According to DD-r2SCAN, Li on Zn's site next to interstitial H in wurtzite ZnO (P63mc) (in its lowest form at each charge) (remark: not checked against measurements) has a lowest principal value of the elastic dipole (positive if it expands the crystal) (charge 0) of 1.5 eV, a middle principal value of the elastic dipole (positive if it expands the crystal) (charge 0) of 1.5 eV and a highest principal value of the elastic dipole (positive if it expands the crystal) (charge 0) of 2.3 eV.
At the r2SCAN+rVV10 on rescaled rev-vdW-DF2 geometries level, As_Si in RhSi(011) (MnP type, Si termination, depth 2.6 Å) (unit cell with b < a < c) (remark: the same calculation in rev-vdW-DF2 missed its lab check on pure metals) shows a substitution energy (As taken from gaseous AsH3 minus 3/2 H2, Si returned to solid Si) of 0.26 eV and a segregation energy (from the like site 4.2 Å deep, negative if this site is favored) of 0.18 eV.
At the r2SCAN+rVV10 level, the reaction MoOCl4 → MoOCl3* + Cl* at a full inhibitor layer of butylphosphonic acid (bound by BuPO3H2 → PC4H10O3* + ½ H2; 5.9 per nm²) on Mo (110), bare (supercell area of 1.54 nm²) (remark: not checked against measurements; from a constrained structure, not a true saddle; the adsorbed precursor is ionized, so this holds only at about one per cell) shows an activation barrier (from the adsorbed state) of 7.02 eV.
At the r2SCAN on HSE06 geometries level, nickel at the hafnium position (Ni_Hf) in baddeleyite-type HfO2 (charge -2, spin 1, about C1 symmetry, nucleus: Ni with 4 O at 1.97 to 2.20 Å, part of the defect and with the most spin) (remark: transition-metal guests' couplings missed their lab check; the orbital term is left out, and may be large) shows an axial ⁶¹Ni hyperfine coupling b (A∥ = a + 2b) of 3.23 MHz.
At the r2SCAN-D4//PBE0-D3(BJ) level, the gas-phase reaction Rh(iPr-amd)3 + NH3 → Rh(NH2)(iPr-amd)2 + HiPr-amd (iPr-amd: N,N'-diisopropylacetamidinato) (remark: not checked against measurements; the saddle lies below the separated products; the barrier from the reactants' complex may be much higher) shows an activation enthalpy at 298 K (one step, from separated reactants) of -3.1 kJ/mol.
According to harmonic transition-state theory on optB88-vdW//rev-vdW-DF2, the reaction (CH3)3CNH2* → CH3C(CH2)(CH3)NH2* + H* on Ru(0001) precovered with 1.9 (EtCp) per nm² (1.59 nm² cell) (remark: the same calculation in rev-vdW-DF2 missed its lab check on clean surfaces' barriers; may be too fast, as any rise to the separated fragments isn't counted) has a log10 of the forward rate constant in s⁻¹ (200 °C) of 5.0, a log10 of the forward rate constant in s⁻¹ (300 °C) of 6.3 and a log10 of the forward rate constant in s⁻¹ (400 °C) of 7.2.
According to DFT-PBEsol, a cluster of 5 Pd atoms on the clean Ti termination of TiN(111) (most stable horizontal arrangement) (remark: includes a change of the slab's own moment; the slab's magnetism may be an artefact) has a shortest Pd-Pd distance within the cluster of 2.82 Å, a shortest distance to a surface Ti atom of 2.51 Å, a net Bader charge on the cluster of -3.79 e, a net Hirshfeld spin moment on the cluster of 0.0 μB and an adhesion energy against the free cluster frozen in this shape (positive if bound) of 18.61 eV.
According to scalar-relativistic MP2, the zinc–tungsten neutral-atom pair in isolation (state: lowest found, energy reference: free atoms) (remark: not checked against measurements; lacks spin-orbit coupling, which matters here) has an interaction energy (1.8 Å apart) of 4.951 eV, an interaction energy (2 Å apart) of 1.563 eV, an interaction energy (2.2 Å apart) of 0.068 eV and an interaction energy (2.4 Å apart) of -0.482 eV.
According to LAK on r2SCAN geometries, an O atom (bonded to 2 In, 1 Ga and 1 Zn at 1.81 to 2.37 Å) in InGaZnO4 (amorphous, low density, 5.53 g/cm³) (undefected host, quenched structure no. 8) (remark: such values missed their lab check; a learned potential made the glass) has a quadrupole coupling C_Q of ¹⁷O of 2.31 MHz.
According to B2GP-PLYP-D3(BJ)//ωB97X-D3(BJ), gaseous WMe (name: methyltungsten) (remark: not checked against measurements) has a vertical ionization energy of 7.36 eV, an adiabatic ionization energy of 7.25 eV, a vertical electron affinity of 0.75 eV, an adiabatic electron affinity of 0.78 eV and an anion vertical detachment energy of 0.77 eV.
At the DFT-r2SCAN level, germanium at the zinc position (Ge_Zn) in zinc blende ZnS (F-43m) (ground-state configuration in each charge state) (remark: not checked against measurements) shows an isotropic principal value of the elastic dipole (positive if it expands the crystal) (charge 0) of 7.0 eV.
According to transition-state theory on r2SCAN+rVV10, the reaction N-H* + HfCl4 → N-HfCl3* + HCl at a full inhibitor layer of butanal (bound by butanal → C4H8O*; 0.9 per nm²) on a-Si3N4 surface bearing 4.3 NH2 groups and 4.3 NH groups per nm² (lateral cell area 1.16 nm², under 10 Pa of gas) (remark: not checked against measurements; from a constrained structure, not a true saddle; its edge-sharing tetrahedra may be unusually reactive; one patch of a glass that a learned potential made; the slab has a lower form; with estimated vibrations) has a Arrhenius activation energy of the reaction from the adsorbed state (250 °C) of 0.69 eV, a log10 of the prefactor of the reaction from the adsorbed state in s⁻¹ (250 °C) of 13.1, a log10 of the rate constant of the reaction from the adsorbed state in s⁻¹ (250 °C) of 6.5, a log10 of the reverse rate constant in s⁻¹ (250 °C) of 12.5 and a log10 of the reaction probability per collision (250 °C) of 0.0.
At the DFT-HSE06 level, nitrogen at the oxygen position (N_O) in rutile SnO2 (charge +1, spin 1, about Cs symmetry, nucleus: Sn with 6 O at 2.05 to 2.11 Å, 4.96 Å from the atom with the most spin, mean of 2 alike) (remark: this charge is never the stable one; the isotropic part lacks core polarization) shows a principal ¹¹⁹Sn hyperfine value (smallest in size) of 13.4 MHz, a principal ¹¹⁹Sn hyperfine value (middle in size) of 15.8 MHz and a principal ¹¹⁹Sn hyperfine value (largest in size) of 15.9 MHz.
According to rev-vdW-DF2//r2SCAN+rVV10, a neutral In atom on Al's site in clean AlN(000-1) surface with aluminum adatoms in a (2×2) arrangement (surface supercell of 1.00 nm²) (remark: r2SCAN+rVV10 missed its lab check) has a segregation energy from the sixth atomic layer to an adatom's place (negative if favourable) of -1.70 eV, a segregation energy from the sixth atomic layer to the second atomic layer (negative if favourable) of -1.20 eV and a segregation energy from the sixth atomic layer to the fourth atomic layer (negative if favourable) of -0.04 eV.
At the DFT-r2SCAN level, an O atom (bonded to 2 In and 2 Zn; 3.81 Å from the defect) at interstitial H (charge +1; as a hydroxyl; nearest metals Ga at 2.4 Å, In at 2.7 Å, In at 2.8 Å, Ga at 2.9 Å and Zn at 3.0 Å) in amorphous In-Ga-Zn-O (In:Ga:Zn = 2:1:1) (remark: not checked against measurements; a learned potential made the glass; without the cell's charged background, about 0.2 eV higher per unit of positive charge; with the core hole its sign may differ) shows an initial-state O 1s binding-energy shift (relative to its element's mean in the defect-free film) of 0.44 eV and an initial-state O 1s binding-energy shift (relative to the same atom without the defect) of 0.26 eV.
At the B2GP-PLYP-D3(BJ)//ωB97X-D3(BJ) level, the gas-phase dissociation SiMe3(acac) → SiMe3 + acac (acac: acetylacetonato) (remark: not checked against measurements) shows a bond dissociation energy at 0 K of 4.28 eV.
At the DFT-r2SCAN level, F interstitial solute at the Sigma 5 (310) symmetric tilt grain boundary with tilt axis [001] in CsCl-type NiAl (areal solute density 1/0.78 nm⁻²) (remark: not checked against measurements) shows a segregation energy from an interstitial site in bulk NiAl (negative if bound) (most stable site) of -2.26 eV.
At the HSE06//r2SCAN+rVV10 level, hydroxylated anatase TiO2(001) [4.7 terminal OH nm⁻², 1.6 OH nm⁻² → F] (cell area 1.28 nm²) (remark: a rebuilt layer, which a real surface needn't reach) shows a shift of the vacuum level from the unmodified surface (against the potential deep in the slab) of 0.38 eV.
According to transition-state theory on r2SCAN+rVV10, the reaction [C2H3O2]* + Hf(MeCp)2Me2 → Me* + [C2H3O2]Hf(MeCp)2Me (Hf(MeCp)2Me2 = dimethylbis(methylcyclopentadienyl)hafnium) at a full inhibitor layer of acetic acid (bound by AcOH + OH* → C2H3O2* + H2O; 3.4 per nm²), less one molecule per cell, on OH-terminated amorphous SiO2 (4.1 OH nm⁻²) (lateral cell area 1.45 nm², under 10 Pa of gas) (remark: not checked against measurements; from a constrained structure, not a true saddle; one patch of a glass that a learned potential made; the slab has a lower form; with estimated vibrations) has a log10 of the net rate per site in s⁻¹, ignoring competing reactions (150 °C) of -10.5, a log10 of the net rate per site in s⁻¹, ignoring competing reactions (250 °C) of -9.1 and a log10 of the net rate per site in s⁻¹, ignoring competing reactions (350 °C) of -8.2.
At the DFT-r2SCAN level, an In atom (bonded to 5 O; 3.67 Å from the defect) at an O vacancy (charge 0; the missing O was bonded to 1 In and 3 Zn; nearest metals In at 1.7 Å, Zn at 1.8 Å, Zn at 1.9 Å, Zn at 2.3 Å and Zn at 3.4 Å) in a-In-Zn-O (cation ratio In:Zn = 1:3) (remark: such values missed their lab check, which had only other elements; a learned potential made the glass) shows a quadrupole coupling C_Q of ¹¹⁵In of 304 MHz and a field-gradient asymmetry η of 0.15.
According to r2SCAN on rescaled PBEsol geometries, a free-standing 0.4 nm thick (0001) film of Co (P63/mmc) (2 atomic layers) (remark: this method missed its lab check on elements' work functions) has a work function of 4.96 eV.
According to DFT-r2SCAN, a Ga atom (bonded to 4 O; 3.32 Å from the defect) at an O vacancy holding two H (charge +2; as one H on metal and a hydroxyl; the missing O was bonded to 1 In and 2 Ga; nearest metals Ga at 1.7 Å, Ga at 2.2 Å, In at 2.4 Å, In at 3.2 Å and Ga at 3.4 Å) in a-In-Ga-O (cation ratio In:Ga = 3:1) (remark: such values missed their lab check; a learned potential made the glass; includes a lasting rearrangement of the glass) has a quadrupole coupling C_Q of ⁷¹Ga of 15.2 MHz and a field-gradient asymmetry η of 0.40.
At the rev-vdW-DF2//r2SCAN+rVV10 level, the etch step *Al + *OH + HF(g) + H2O(g) → *Al-F + H2O(g) + H2O(g) (HF turning OH into H2O, with H2O as the proton's relay) on AlN(0001) with a mixed 3:1 OH:H2O termination covering all outermost Al atoms (in-plane cell area of 1.00 nm²) (remark: not checked against measurements; the polar slab has an unscreened field; the surface is metastable, as it has a lower form) shows a co-adsorption energy of both molecules before reaction (negative if bound) of -1.04 eV and a reaction energy (from the separated reactants to the separated products, at the best site found) of -0.49 eV.
At the transition-state theory on RPBE//r2SCAN+rVV10 level, the etch step *TiCl + *Cl → TiCl2(g) (the Ti is an adatom, and takes Cl from the terrace) on Ti(0001) bearing 5.1 terrace Cl per nm² (cell area 1.19 nm²) (remark: not checked against measurements; its electronic state is in doubt; r2SCAN+rVV10's magnetism here may be an artefact; the products lie above the transition state; the saddle may be that of another motion) shows a log10 of the rate constant of crossing the barrier in s⁻¹ (25 °C) of 9.4, a log10 of the rate constant of crossing the barrier in s⁻¹ (250 °C) of 10.6 and a log10 of the rate constant of crossing the barrier in s⁻¹ (600 °C) of 11.3.
According to r2SCAN+rVV10, a Wulff-shaped particle of tetragonal (P42/nmc) Hf0.5Zr0.5O2 (bare, from bulk and surface energies alone) (remark: this method missed its lab check; rough under about 2 nm) has an equivalent sphere diameter below which it is more stable than the monoclinic (P21/c) phase (at that phase's density) of 0.89 nm.
At the HSE06 ΔSCF on r2SCAN+rVV10 geometries level, an I atom (bonded to Si, and to Si of the surface) of intact adsorbed SiI4 on bare Si(100) in the p(2×2) buckled-dimer reconstruction (adsorbate coverage of 0.85 per nm²) (remark: not checked against measurements; at best metastable, as a reacted form is lower) shows a core-level I 3d5/2 binding-energy shift (relative to I bonded to Si in gaseous SiI4) of -0.82 eV.
According to scalar-relativistic LDA, the sodium–argon neutral-atom pair in isolation (state: lowest found, energy reference: free atoms) (remark: not checked against measurements) has an interaction energy (0.125 Å apart) of 10057.2 eV, an interaction energy (0.15 Å apart) of 7384.5 eV, an interaction energy (0.2 Å apart) of 4307.5 eV, an interaction energy (0.25 Å apart) of 2704.1 eV, an interaction energy (0.3 Å apart) of 1810.3 eV and an interaction energy (0.35 Å apart) of 1284.1 eV.
According to optB86b-vdW on r2SCAN geometries, indium at the silicon position (In_Si) in NiSi (Pnma) (chemical potentials bounded by the elemental phases or spontaneous vacancy formation, competing compounds not considered) (remark: not checked against measurements) has a solution energy (Ni-rich, In from bulk In) of 0.29 eV and a solution energy (Si-rich, In from bulk In) of 1.27 eV.
At the r2SCAN+rVV10 level, PH3(ads) on freestanding ML-WSe2 (molecular adsorption, coverage 0.66 nm⁻²) shows a deformation energy of the surface of 0.00 eV, a deformation energy of the adsorbate of 0.00 eV, an interaction energy of the deformed adsorbate and surface of -0.18 eV, a nonlocal dispersion term of the adsorption energy of -0.12 eV, a zero-point energy change on adsorption of 0.02 eV and a highest harmonic wavenumber of the adsorbate of 2401 cm-1.
According to RPBE on rescaled PBEsol geometries, the open step along [11-2] on the (111) surface of Cu (Fm-3m) (unreconstructed, one layer high, from the vicinal (354) surface with terraces 10.1 Å wide) (remark: the same calculation in r2SCAN+rVV10 missed its lab check) has a step formation energy per period of 460 meV and a step formation energy per length of 102.1 meV/Å.
At the scalar-relativistic PBE0 level, an isolated pair of neutral Rb and Nb atoms (lowest electronic state found, relative to the separate atoms) (remark: not checked against measurements) shows an interaction energy (0.3 Å apart) of 9460.2 eV, an interaction energy (0.35 Å apart) of 6309.9 eV, an interaction energy (0.4 Å apart) of 4428.1 eV, an interaction energy (0.45 Å apart) of 3229.1 eV, an interaction energy (0.5 Å apart) of 2310.0 eV and an interaction energy (0.6 Å apart) of 1254.8 eV.
At the transition-state theory on optB88-vdW//r2SCAN+rVV10 level, the reaction RuCp2 → C10H9Ru* + H* (by C-H scission, and then H2O leaves to the gas, taking the surface's OH with it; RuCp2 = bis(cyclopentadienyl)ruthenium) on Cu2O(100) with 5.6 bridging OH per nm² (a model of copper's native oxide) (1.43 nm² cell, gas at 10 Pa) (remark: r2SCAN+rVV10 missed its lab check on sticking probabilities; a lower path may exist; an upper limit) shows a log10 of the net rate per site in s⁻¹, ignoring competing reactions (150 °C) of -7.3, a log10 of the net rate per site in s⁻¹, ignoring competing reactions (250 °C) of -5.9, a log10 of the net rate per site in s⁻¹, ignoring competing reactions (350 °C) of -4.9 and a log10 of the net rate per site in s⁻¹, ignoring competing reactions (450 °C) of -4.1.